Simulation summary

Formula & Case & Theory & Length of the Si–H bond to the leaving group [Å] & Magnitude of the imaginary vibrational frequency [cm-1] & Si···O distance for the bond being formed [Å] & Bond angle between the attacking and departing groups [deg] \\
\hline
the second transition state in the aqueous oxidation of the Si-H bond of SiF3-H by H2O2 with HCl & 3 further explicit waters, etchant at 1 mol/L, its parts already together, multistep oxidation; at this point: Si-O forms, H-O forms, Si-H breaks, O-O breaks and H transfer & B3LYP-D4/C-PCM & 1.554 & 568 & 2.911 & 95 \\